Computed values

crystal; space group; system; functional; result
IrTiZr; Pnma, orthorhombic; Mössbauer signal from 193Ir nuclei; r2SCAN; "ΔEQ(Ir) 3.28 mm/s; main component Vzz of the EFG tensor at Ir 21.2 ×10²¹ V/m²; Ir quadrupolar asymmetry parameter ηQ 0.09"
Au2CeCs2Se4; C2/m, monoclinic; Mössbauer signal from 197Au nuclei; r²SCAN+rVV10; "ΔEQ(Au) 2.49 mm/s; main component Vzz of the EFG tensor at Au 23.4 ×10²¹ V/m²; Au quadrupolar asymmetry parameter ηQ 0.17"